DFT results

mBEEF run on YAlN2 in Pna21 finished: theoretical minimum vertical band gap = 3.088 eV